Simulation summary

At the r²SCAN level, InVO₂(SeO₃)₂ (Pm, monoclinic) shows a distance to the next valence band of 0.10 eV.